We ran r²SCAN on orthorhombic CaNbO3 [No. 62] and found that its density is 4.92 g/cm³, its energy above competing phases is 62 meV/atom, its cohesive energy is 6.47 eV/atom and its states at Fermi level is 0.33 per eV per atom.
When tetragonal CuN3 [No. 141] is calculated with r²SCAN+rVV10, the density is 3.85 g/cm³, the energy above competing phases is 598 meV/atom and the cohesive energy is 4.07 eV/atom. Experiment gives CuN3 (tetragonal, I41/a) a density of 3.26 g/cm³ (298 K).
When triclinic BaBiCuF7 [No. 2] is calculated with r²SCAN, the density is 6.03 g/cm³ and the cohesive energy is 4.28 eV/atom.
When tetragonal FePd2Au [No. 123] is calculated with r²SCAN, the density is 12.80 g/cm³, the energy above competing phases is -20 meV/atom, the cohesive energy is 4.23 eV/atom and the states at Fermi level is 0.38 per eV per atom.
When cubic TiO2 [No. 227] (ISPIN = 1) is calculated with r²SCAN+U, the density is 1.82 g/cm³. In experiments on TiO2 (rutile, P42/mnm), the density is 4.1 g/cm³ (powder).
When monoclinic WCo4IrB2 [No. 11] is calculated with r²SCAN, the density is 12.82 g/cm³, the cohesive energy is 5.91 eV/atom and the states at Fermi level is 0.747 per eV per atom.
When cubic Cu3MnTc4O12 [No. 204] is calculated with r²SCAN+U+rVV10, the density is 6.63 g/cm³.
We ran r²SCAN on monoclinic RbNaCoMnSe3 [No. 8] and found that its density is 4.04 g/cm³, its energy above competing phases is 37 meV/atom and its cohesive energy is 3.44 eV/atom.
We ran r²SCAN+rVV10 on rock-salt SnAs [Fm-3m] (no spin) and found that its density is 6.85 g/cm³, its cohesive energy is 3.35 eV/atom and its states at Fermi level is 0.302 per eV per atom.
We ran r²SCAN+U+rVV10 on trigonal TiMoF8 [No. 147] and found that its density is 3.32 g/cm³ and its energy above competing phases is 13 meV/atom.
We ran r²SCAN on Co3WN5 [C2221] and found that its density is 6.76 g/cm³, its energy above competing phases is 301 meV/atom, its cohesive energy is 4.98 eV/atom and its states at Fermi level is 0.45 per eV per atom.
When monoclinic YMoSe3 [No. 12] is calculated with r²SCAN+rVV10, the density is 5.94 g/cm³, the energy above competing phases is 171 meV/atom and the cohesive energy is 4.95 eV/atom.
When tetragonal Tl2ZnSnTe4 [No. 121] is calculated with r²SCAN+rVV10, the density is 7.22 g/cm³, the energy above competing phases is -2 meV/atom and the cohesive energy is 2.83 eV/atom.
We ran r²SCAN on tetragonal LiTi2VN4 [No. 119] and found that its density is 4.89 g/cm³, its energy above competing phases is 36 meV/atom, its cohesive energy is 5.87 eV/atom and its states at Fermi level is 0.34 per eV per atom.
We ran r²SCAN+U on monoclinic LuNiO2 [No. 12] and found that its density is 7.58 g/cm³ and its energy above competing phases is 312 meV/atom.
When rhombohedral GdIn3O6 [No. 146] is calculated with r²SCAN, the density is 7.43 g/cm³, the energy above competing phases is 48 meV/atom and the cohesive energy is 5.10 eV/atom.